{"formula": "clean W(110) surface", "case": "reaction HfCp2Cl2 → Hf(C5H5)2Cl* + Cl* (HfCp2Cl2 = dichlorobis(cyclopentadienyl)hafnium) at a full inhibitor layer of butanethiol (bound by BuSH → C4H9S* + ½ H2; 6.1 per nm²), less one molecule per cell,, surface cell area 1.48 nm²", "xc": "r2SCAN+rVV10", "remark": "not checked against measurements; from a constrained structure, not a true saddle; its electronic state is in doubt; the reference layer relaxed to a lower form", "transition-state energy (relative to the separated reactants) [eV]": 1.04, "activation barrier (from the adsorbed state) [eV]": 1.67}